Calculated properties

As1 C1 Mo1 Ti1 (space group P-6m2, no. 187); SCAN; formation energy: -0.63 eV/atom
Al3 As7 Ga2 Sb2 (space group R3m, no. 160); r2SCAN meta-GGA; formation energy: -0.23 eV/atom
Bi2 In3 P1 (space group P3m1, no. 156); DFT (PBEsol); formation energy: 0.04 eV/atom
WTiN (space group C2/m); r2SCAN+SOC; formation energy: -0.77 eV/atom
C1 Ru3 Zr1 (space group Pm-3m, no. 221); r2SCAN meta-GGA; formation energy: -0.40 eV/atom
Ca1 Mg1 Ni4 (space group F-43m, no. 216); PET-OMat-S (machine-learned potential); formation energy: -0.20 eV/atom
PbBi2HfO6 (space group R3); DFT (PBEsol); formation energy: -1.84 eV/atom
fluorite-type PtSn2; r2SCAN+rVV10; formation energy: -0.49 eV/atom
As1 Mn1 Ru2 (space group Fm-3m, no. 225); HSE06 hybrid DFT; formation energy: -0.33 eV/atom
Mo3 Ti1 V4 (space group P4/mmm, no. 123); HSE06 hybrid DFT (remark: doubtful: it includes the strain energy of another functional's geometry); formation energy: -0.06 eV/atom
As1 O6 Ra2 Y1 (space group Fm-3m, no. 225); r2SCAN meta-GGA; formation energy: -2.74 eV/atom
ordered Ta0.75Nb0.25AsP (space group P1, no. 1); r2SCAN meta-GGA; formation energy: -0.64 eV/atom
Al2 Ga1 Mg1 Zn1 (space group I4mm, no. 107); r2SCAN-L (remark: doubtful: it includes the strain energy of another functional's geometry); formation energy: -0.04 eV/atom
Ti5AgAl4 (space group P4/mmm); r2SCAN+rVV10 (remark: doubtful: it includes the strain energy of another functional's geometry); formation energy: -0.36 eV/atom
N1 Ta1 Zr3 (space group Pm-3m, no. 221); r2SCAN meta-GGA; formation energy: -0.76 eV/atom
YScAsTe (space group R3m); LAK; formation energy: -1.41 eV/atom
Al4 As3 In2 P1 Sb2 (space group C2, no. 5); optB88-vdW (remark: doubtful: it includes the strain energy of another functional's geometry); formation energy: -0.35 eV/atom
ordered Cd0.2Hg0.8Se0.2Te0.8 (space group R3m, no. 160); DFT (PBEsol); formation energy: -0.20 eV/atom
Al4As3Sb (space group Pmm2); DFT-LDA (remark: doubtful: it includes the strain energy of another functional's geometry); formation energy: -0.37 eV/atom
Sn2Ge2SSe3 (space group R3m); r2SCAN+rVV10; formation energy: -0.32 eV/atom
ordered ScTe0.5Se1.5 (space group P-4m2, no. 115); DFT-LDA; formation energy: -1.25 eV/atom
K2 O6 Te1 Ti1 (space group Fm-3m, no. 225); mBEEF; formation energy: -2.12 eV/atom
Hg6 Mg1 Te7 (space group R3m, no. 160); DFT-LDA (remark: doubtful: it includes the strain energy of another functional's geometry); formation energy: -0.17 eV/atom
ordered Ge0.5Si0.5SSe (space group C2, no. 5); PET-OMAD-S (machine-learned potential); formation energy: -0.41 eV/atom